Computed values

| formula | system | theory | remark | Hf 4f7/2 BE (vs. E_vac of the adsorbate-free surface, one-point calibration to experiment) [eV] |
|---|---|---|---|---|
| F/a-HfO2 at 6.7 F atoms nm⁻² | surface Hf atom (bonded to 3 O and 3 F, and to N of the adsorbate; 2.7 Å below the adsorbate-free surface's top heavy atom) beside intact adsorbed NH3, surface coverage 0.84 nm⁻² | HSE06 ΔSCF on r2SCAN+rVV10 geometries | its lab check passed, but had no case like this; one small patch, and a learned potential made the glass; the surface is metastable, as it has a lower form; its calibration, in a metal, may not carry over; a bond of the surface opens; less sure for a transition metal in a compound | 22.52 |